First-principles data

CuCl(110) slab, ligand transfer Cl* + HI → I* + HCl, which hands I to a top Cu atom (originally bonded to 3 Cl), 1.60 nm² cell / r2SCAN+rVV10 (remark: the whole slab distorted, so it may not be the real surface) / Bader charge of the reacting Cu atom in the activated complex: 0.53 e / Bader charge of the reacting Cl atom in the activated complex: -0.54 e / Bader charge of the reacting H atom in the activated complex: 0.19 e / Bader charge of the reacting I atom in the activated complex: -0.18 e